Compound; Space group; System; Method; Remark; Result
Nb2Pd4InGa; #47; -; r2SCAN+SOC; -; density of states within about 0.4 eV of the Fermi level 0.622 states/eV per atom
UWN4; #123; -; WC; -; density of states within about 0.4 eV of the Fermi level 0.414 states/eV per atom
Ga4NP2Sb; #156; -; DFT (PBEsol); -; density of states within about 0.4 eV of the Fermi level 0.133 states/eV per atom
Au5InSn6; #164; point defect Zn_Sn (site 3 of 3), 1 of 18 replaced; hybrid DFT (HSE06); -; density of states within about 0.4 eV of the Fermi level 0.308 states/eV per atom
La2NiCu3Si4; #115; -; HISS; -; density of states within about 0.4 eV of the Fermi level 0.260 states/eV per atom
MnPd14Ag; #123; neutral point defect Ag_Pd (site 2 of 5), 32-atom host supercell; MS-PBEl; -; "density of states within about 0.4 eV of the Fermi level 1.099 states/eV per atom; spin polarisation near the Fermi level -9.89 %; net spin moment of the cell 15.47 μB; largest spin moment on one atom 4.157 μB"
Ni6ZnAl8; #148; point defect Cu_Al (11-fold site), 1 of 16 replaced; hybrid DFT (HSE06); -; density of states within about 0.4 eV of the Fermi level 0.288 states/eV per atom
LaAg2Al3; #191; neutral point defect V_Ag, 36-atom host supercell; BLYP; -; density of states within about 0.4 eV of the Fermi level 0.357 states/eV per atom
khatyrkite (Al2Cu); -; point defect Zr_Al, doped with 25% zirconium; LAK; -; density of states within about 0.4 eV of the Fermi level 0.445 states/eV per atom
La3Bi2Te; Immm; -; DFT (PBEsol); -; density of states within about 0.4 eV of the Fermi level 0.416 states/eV per atom
MnFe5CoNi5; P4mm; -; DFT-LDA; -; "density of states within about 0.4 eV of the Fermi level 1.145 states/eV per atom; spin polarisation near the Fermi level -3.98 %; largest spin moment on one atom 2.359 μB"
Mg2In9Bi; #123; point defect Ca_Mg, 1 of 4 replaced; vdW-DF2; -; density of states within about 0.4 eV of the Fermi level 0.445 states/eV per atom
MoN; P63/mmc; Na substituting for Mo (site 1 of 2), 25% Na; r2SCAN+SOC; -; density of states within about 0.4 eV of the Fermi level 0.178 states/eV per atom
Sc2V2GeSi; #99; point defect Hf_Sc (5-fold site), doped with 12.5% hafnium; DFT (PBEsol); -; "density of states within about 0.4 eV of the Fermi level 0.840 states/eV per atom; net spin moment of the cell 0.001 μB; largest spin moment on one atom 0.000 μB"
SrPdAs; #194; point defect Co_Pd, 1 of 8 replaced; DFT (PBEsol); doubtful; density of states within about 0.4 eV of the Fermi level 0.542 states/eV per atom
MgYPd2; #123; point defect Ag_Mg, 1 of 8 replaced; hybrid DFT (HSE06); -; density of states within about 0.4 eV of the Fermi level 0.335 states/eV per atom
Sr3MnN3; #176; -; hybrid DFT (HSE06); -; "density of states within about 0.4 eV of the Fermi level 0.241 states/eV per atom; spin polarisation near the Fermi level 95.86 %; largest spin moment on one atom 1.557 μB"
Ir7Pt; #225; neutral point defect V_Ir (next to 10 Ir and 2 Pt), 32-atom host supercell; DFT (r2SCAN); -; density of states within about 0.4 eV of the Fermi level 1.025 states/eV per atom
HfPd5Al; #123; -; DFT (PBEsol); -; density of states within about 0.4 eV of the Fermi level 0.209 states/eV per atom
Mg4In2N; I41/amd; neutral N vacancy, 28-atom cell; WC; -; density of states within about 0.4 eV of the Fermi level 0.258 states/eV per atom
TiCo; #221; point defect Mn_Ti, 1 of 16 replaced; DFT (PBEsol); -; "density of states within about 0.4 eV of the Fermi level 1.092 states/eV per atom; spin polarisation near the Fermi level 10.10 %; net spin moment of the cell 15.09 μB; largest spin moment on one atom 3.216 μB"
Cr3Ir; Pm-3n; Mg substituting for Ir, 12.5% Mg; hybrid DFT (HSE06); -; density of states within about 0.4 eV of the Fermi level 0.707 states/eV per atom
Nb2MoS5Se; Cm; -; r2SCAN+D3(BJ)-ATM; -; density of states within about 0.4 eV of the Fermi level 0.607 states/eV per atom
ZrPdIn2; P4/mmm; -; DFT (r2SCAN); -; density of states within about 0.4 eV of the Fermi level 0.418 states/eV per atom